With r2SCAN+rVV10 with HSE06 band edges, we obtain for a BN(0001) [P6_3/mmc]/BaB2O4(11-20) [R3c] heterostructure a valence offset (film less substrate) of 1.35 eV and a conduction offset (film less substrate) of 0.15 eV.
With r2SCAN+rVV10 with HSE06 band edges, we obtain for a LaCrO3(100) [Pnma]/Ag2SO4(011) [Fddd] heterostructure a valence offset (film less substrate) of 1.18 eV and a conduction offset (film less substrate) of 2.42 eV.
With r2SCAN+rVV10 with HSE06 band edges, we obtain for F-43m InP(110) on Pa-3 MgTe2(110) a valence offset (film less substrate) of -0.11 eV and a conduction offset (film less substrate) of -0.47 eV.
Calculations on an InNbO4(010) [P2/c]/AlN(11-20) [P6_3mc] heterostructure with r2SCAN+rVV10 with HSE06 band edges yield a valence offset (film less substrate) of -0.98 eV and a conduction offset (film less substrate) of -1.75 eV.
With r2SCAN+rVV10, we obtain for F-43m GaP(110) on I-42d ZnSiAs2(110) (remark: not checked against measurements) a valence offset (film less substrate) of -0.36 eV and a conduction offset (film less substrate) of 0.09 eV.
Calculations on P63/mmc WSe2(0001) on Pca21 Bi2MoO6(100) with r2SCAN+rVV10 with HSE06 band edges yield a valence offset (film less substrate) of 2.57 eV and a conduction offset (film less substrate) of 0.94 eV.
Calculations on a ZrO2(100) [P4_2/nmc]/Ag2ZnSiO4(010) [Pc] heterostructure with r2SCAN+rVV10 with HSE06 band edges yield a valence offset (film less substrate) of -0.98 eV and a conduction offset (film less substrate) of 2.53 eV.
With r2SCAN+rVV10 with HSE06 band edges, we obtain for F-43m ZnTe(110) on I-42d AgAlTe2(110), fit 2 (remark: this method missed its lab check) a valence offset (film less substrate) of -0.08 eV and a conduction offset (film less substrate) of -0.01 eV.
With r2SCAN+rVV10 with HSE06 band edges, we obtain for P-4m2 CdZnTe2(100) [zincblende (110)] on F-43m AlAs(110) a valence offset (film less substrate) of 0.37 eV and a conduction offset (film less substrate) of -0.08 eV.
With hybrid DFT (HSE06), we obtain for a CuInTe2(110) [I-42d]/AgAlTe2(110) [I-42d] heterostructure (remark: not checked against measurements) a valence offset (film less substrate) of 0.45 eV and a conduction offset (film less substrate) of -0.68 eV.
With r2SCAN+rVV10, we obtain for a CuInS2(110) [I-42d]/Si3Ge(112) [P-4m2] [diamond structure (110)] heterostructure (remark: not checked against measurements) a valence offset (film less substrate) of -0.32 eV and a conduction offset (film less substrate) of -0.42 eV.
Calculations on P63/mmc Al5C3N(0001) on Cm ScAl3N4(010) [wurtzite (11-20)] with r2SCAN+rVV10 with HSE06 band edges yield a valence offset (film less substrate) of 1.14 eV and a conduction offset (film less substrate) of -1.60 eV.